* TiHf$_3$Se$_8$ in C2/m, No. 12: PET-OMAD-S (machine-learned potential) (remark: without LO-TO splitting) highest zone-center phonon frequency 256 cm⁻¹
* Rh2PtCuAl4 in R-3m: r2SCAN meta-GGA density 8.842 g/cm³, mean distance to the nearest neighbour 2.567 Å, lattice constant a 4.230 Å, lattice constant c 20.81 Å, mean distance from the Cu site to its 8 nearest neighbours 2.568 Å